Simulation summary

BiNi2Sc5 [#140] | r²SCAN | average net Bader charge per Sc atom: 1.34 e | average net Bader charge per Ni atom: -2.29 e | average net Bader charge per Bi atom: -2.11 e
Ir3CoFe2 [#65] | r²SCAN | average net Bader charge per Fe atom: 0.85 e | average net Bader charge per Co atom: 0.58 e | average net Bader charge per Ir atom: -0.76 e